RbKNaSb (No. 164) / LDA / me* 0.12 mₑ